* La2Ni3Pd4 in Fmmm: r²SCAN electronic density of states near the Fermi level (within about 0.2 eV) 0.717 states/eV per atom
* NiAg3O6 in Cmmm: PBEsol+SOC electronic density of states near the Fermi level (within about 0.2 eV) 0.740 states/eV per atom
* InTe2 in Cmcm: rVV10 (remark: doubtful) electronic density of states near the Fermi level (within about 0.2 eV) 0.454 states/eV per atom
* hafnium mononitride in P-62m, +1.5% biaxial strain in the (0001) plane: LDA electronic density of states near the Fermi level (within about 0.2 eV) 0.639 states/eV per atom
* Hf4Sb2AsP in P-3m1: WC electronic density of states near the Fermi level (within about 0.2 eV) 0.228 states/eV per atom
* MnIr2Ge in Fm-3m: LDA (VWN) electronic density of states near the Fermi level (within about 0.2 eV) 0.806 states/eV per atom, average Fermi velocity 2.764 10⁵ m/s, near-EF spin polarization -15.96 %, maximum site-projected spin moment 3.541 μ_B
* CoAu4Cu3 in Pmmm: HISS (remark: doubtful: it relaxed to a cell whose proportions differ from the given one's by over 8%) electronic density of states near the Fermi level (within about 0.2 eV) 0.213 states/eV per atom, near-EF spin polarization 2.22 %, maximum site-projected spin moment 2.481 μ_B
* Mo4N3 in I4/mmm: r²SCAN electronic density of states near the Fermi level (within about 0.2 eV) 0.911 states/eV per atom
* AlAgF6 in R-3: HLE17 (remark: doubtful: the average over energy may be far from the value at the Fermi level itself, and can even change the other way) electronic density of states near the Fermi level (within about 0.2 eV) 1.335 states/eV per atom
* V3Fe in Pm-3n: optB86b-vdW (remark: doubtful) electronic density of states near the Fermi level (within about 0.2 eV) 0.791 states/eV per atom
* ordered LaP0.25Sb0.25As0.5 in Cmmm, -2.25% biaxial strain in the (001) plane, other dimensions held: HSE06 electronic density of states near the Fermi level (within about 0.2 eV) 0.050 states/eV per atom
* La4PTe3 in R-3m: PBEsol electronic density of states near the Fermi level (within about 0.2 eV) 0.515 states/eV per atom, ΔE relative to Cmmm 0.70 meV per atom